Hf$_{0.5}$Zr$_{0.5}$O$_{2}$ with the tetragonal P42/nmc structure, film constrained in plane to the (011) net of the polar phase, biaxially strained by +1%, own lowest-energy orientation, alloy modeled by one Hf$_{16}$Zr$_{16}$O$_{64}$ SQS by HSE06 on r2SCAN+rVV10 geometries (remark: the same calculation in r2SCAN+rVV10 missed its lab check) => energy relative to the polar orthorhombic Pca2_1 film 62.4 meV per formula unit
RhCl(CO)$_{2}$* → Rh(CO)$_{2}$* + Cl* on Rh(211) precovered with 7.5 NH/nm², in-plane cell area 1.07 nm² by rev-vdW-DF2 (remark: the layer rearranges into a higher form than its reference, and a lower one may exist) => Rh-Cl bond length in the transition state (breaking bond) 2.72 Å, TS imaginary mode frequency with a frozen slab (absolute value) 44 cm^-1, net atomic Bader charges summed over the adsorbate in the transition state -0.80 e, ZPVE correction to the forward barrier height -0.01 eV
β-Ga$_{2}$O$_{3}$, ($\mathrm{Al_{Ga}}$ + $\mathrm{Fe_{Ga}}$) complex, charge +1, spin 2, on the Ga site with 6 O at a mean 2.00 Å and the Ga site with 6 O at a mean 2.00 Å, about C1 symmetry, nucleus: O with 1 Fe at 1.86 Å and 2 Ga at 1.88 to 1.89 Å, 1.86 Å from the atom with the most spin by hybrid DFT (HSE06) (remark: the ground state is unsure) => ¹⁷O A$_{iso}$ -6.39 MHz, anisotropic part b of the ¹⁷O hyperfine interaction (A∥ = a$_{iso}$ + 2b) -2.94 MHz, ¹⁷O nuclear quadrupole coupling e²Qq/h 6.79 MHz, EFG asymmetry parameter η 0.58, spin density integrated over the atom's Voronoi cell 0.044 electrons, spin-up minus spin-down s occupation in the atom's PAW sphere 0.003 electrons
V_O near the SiO$_{2}$/Ge(001) interface, Ge side of interface 2, 0.4 Å in, site bound to 2 Ge by hybrid DFT (HSE06) (remark: one site in one model; shallow levels aren't counted) => q for all E$_{F}$ within the Ge band gap 0.00 e